DFT (PBEsol) run on As4AuLa2Pd3 [P-4m2], neutral missing La atom (v_La), cell size N_atoms = 30 finished: mean density of states in a window of roughly ±0.4 eV centred on E_F = 0.384 states/eV per atom
optB88-vdW run on chalcopyrite BCuS2, Se-for-B substitution (Se_B), 1 of 10 replaced (remark: doubtful: it includes the strain energy of another functional's geometry) finished: substitution energy E_sub = 3.8 eV
r2SCAN meta-GGA run on V2MnRu3 [P4/mmm], (101) surface, 5.7 Å film (remark: not the ground state) finished: mean NN distance = 2.444 angstrom, z_max − z_min of the slab's atomic positions = 4.393 angstrom, shortest nearest-neighbor distance = 2.313 angstrom
HSE06 hybrid DFT run on Ba2GaGePt6 [R-3m], neutral missing Ba atom (v_Ba), 30-atom host supercell, chemical potentials taken from the elemental phases (remark: doubtful: it includes the strain energy of another functional's geometry) finished: defect formation enthalpy ΔH_f = 4.0 eV
HSE06 hybrid DFT run on ordered PbS0.375Se0.5Te0.125 [P4/mmm], Cl-for-Se substitution (Cl_Se) (site 2 of 2), 1 of 8 replaced (remark: doubtful: it includes the strain energy of another functional's geometry) finished: substitution energy E_sub = 0.1 eV
HISS run on Sb3Sc2Y, (100)-oriented film, ~8 Å slab cut parallel to the {110} planes of the cubic parent structure finished: vacuum work function = 4.1 eV
HSE06 hybrid DFT run on MnFe2PdNi2, (110) film, about 7 Å thick, with Pt for the outermost Mn finished: mean density of states in a window of roughly ±0.2 eV centred on E_F = 0.235 states/eV per atom, spin polarisation in the vicinity of the Fermi level = -13.13 %, largest atomic spin magnetic moment = 4.139 μ_B
TM run on BiNbO4 [I4_1/a], neutral antisite Nb on the Bi sublattice (Nb_Bi), 24-atom host supercell, chemical potentials taken from the elemental phases (remark: doubtful: it includes the strain energy of another functional's geometry) finished: defect formation enthalpy ΔH_f = -0.7 eV
HSEsol run on BaCaZn [C2/m], (010) facet, 6.7 Å thick film finished: computed energy band gap = 0.0 eV
PET-OMat-S (machine-learned potential) run on Heusler Co2FeGa, Mo-for-Fe substitution (Mo_Fe), 1 of 8 replaced finished: substitution energy E_sub = 0.8 eV
PET-OMat-S (machine-learned potential) run on CaPdCuZn [R3m], (11-20) surface, 8.5 Å film finished: specific surface energy = 0.9 J m-2
r2SCAN+rVV10 run on O6SbScSr2 [C2/m], neutral interstitial Li atom (Li_i), 30-atom host supercell, chemical potentials taken from the elemental phases finished: defect formation enthalpy ΔH_f = 2.6 eV
HSE06+D3(BJ) run on As2OS2 [P1], neutral As self-interstitial (As_i), cell size N_atoms = 30 finished: computed max. energy gap near E_F = 1.195 eV, computed occupied-unoccupied gap = 0.000 eV
r2SCAN meta-GGA run on Cu10InLa [Pmmm], Pd-for-Cu substitution (Pd_Cu) (site 3 of 5), 1 of 20 replaced finished: cell parameter a = 4.142 angstrom, b = 4.966 angstrom, c-axis length = 8.645 angstrom, average distance from the dopant site to its 12 nearest neighbors = 2.696 angstrom, relative variation of the volume per atom = 1.190 %
MS1 run on C5HfTa4 [I4/m], F-for-C substitution (F_C) (next to 2 Hf and 4 Ta), 1 of 15 replaced finished: mean density of states in a window of roughly ±0.4 eV centred on E_F = 0.321 states/eV per atom
HSE06+D3(BJ) run on 1T-Te2Ti, Bi-for-Te substitution (Bi_Te), 1 of 18 replaced (remark: doubtful: it includes the strain energy of another functional's geometry) finished: substitution energy E_sub = 1.3 eV
rMS-RPBEl run on Mg4Co [C2/c] finished: mean density of states in a window of roughly ±0.2 eV centred on E_F = 0.490 states/eV per atom, spin polarisation in the vicinity of the Fermi level = -20.48 %, largest atomic spin magnetic moment = 1.278 μ_B
r2SCAN+SOC run on ordered CaAuP0.5Sb0.5 [P3m1], neutral missing Ca atom (v_Ca) (site 2 of 2), 24-atom host supercell, chemical potentials taken from the elemental phases (remark: doubtful: it includes the strain energy of another functional's geometry) finished: defect formation enthalpy ΔH_f = 3.2 eV
HSE06 hybrid DFT run on F2NiPd [R-3m] finished: computed energy band gap = 0.0 eV
SevenNet-0 (machine-learned potential) run on Al9BaMn2 [P6/mmm] finished: ΔE_f = -0.3 eV atom⁻¹
DFT (PBEsol) run on In2MoO8Sn [Cmmm] finished: volume per atom = 12 A^3/atom
HSE06 hybrid DFT run on Nb2Ru [I4/mmm] finished: mean density of states in a window of roughly ±0.4 eV centred on E_F = 0.625 states/eV per atom
rVV10 run on B3GaN2P2 [Cm] finished: mean density of states in a window of roughly ±0.4 eV centred on E_F = 0.110 states/eV per atom
r2SCAN+SOC run on GaTeY2 [Cmcm], (001) facet, 4.1 Å thick film finished: mean density of states in a window of roughly ±0.2 eV centred on E_F = 0.610 states/eV per atom
r2SCAN+D4 run on AgLaOSe [P4/nmm], (100) facet, 10.2 Å thick film finished: specific surface energy = 1.0 J m-2
DFT (PBEsol) run on Ti2C [Pnma], (100) surface, 19.8 Å film finished: mean density of states in a window of roughly ±0.2 eV centred on E_F = 0.777 states/eV per atom
TM run on BeSe2TeZn2 [P3m1] finished: computed max. energy gap near E_F = 1.593 eV, computed occupied-unoccupied gap = 1.593 eV
HSE06 hybrid DFT run on CaIrIn4 [Pmma], (001) surface, 22.3 Å film finished: computed energy band gap = 0.0 eV
vdW-DF run on O2Pb [I4/m], (110) facet, 15.9 Å thick film finished: computed energy band gap = 0.6 eV [experiment: bulk O2Pb (β, P42/mnm): optical gap = 1.7 eV]
r2SCAN+rVV10 run on Sr2CaZn3Sn4 [P-4m2] finished: mean density of states in a window of roughly ±0.4 eV centred on E_F = 0.241 states/eV per atom
DFT (PBEsol) run on InGaTe [P3m1], (11-20) surface, 6.2 Å film finished: mean density of states in a window of roughly ±0.2 eV centred on E_F = 0.271 states/eV per atom
r2SCAN+rVV10 run on CrLa2O6Zn [R-3] (remark: doubtful: the run may have ended in a false, metastable or unconverged electronic or spin state) finished: computed max. energy gap near E_F = 2.244 eV, computed occupied-unoccupied gap = 0.000 eV